DFT results

* YTiCoNi (space group Pmc2_1): GGA-PBE near-Fermi-level density of states (DOS, window half-width ≈ 0.2 eV) 0.941 states/eV per atom
* orthorhombic antimony(III) selenide (space group Pnma), biaxially strained by +3% in the (100) plane, cell otherwise fixed: PBE+D3(BJ) directionally averaged hole effective mass (harmonic mean) 0.491 m0, ΔE vs. the undeformed cell 12.85 meV/atom, average in-plane stress (tensile positive) 2.428 GPa